DFT results

We ran rev-vdW-DF2 on CH2C(CH2)NH adsorbed on the NiSi (010) facet terminated by nickel and silicon (b axis shortest, c axis longest) and found that its shortest adsorbate-to-substrate C–Si bond distance is 1.92 Å, its shortest adsorbate-to-substrate C–Ni bond distance is 2.19 Å, its shortest adsorbate-to-substrate N–Si bond distance is 1.81 Å, its longest C-H bond length in the adsorbate is 1.10 Å, its longest carbon-carbon bond length in the adsorbate is 1.49 Å and its intra-adsorbate C–N bond length is 1.37 Å.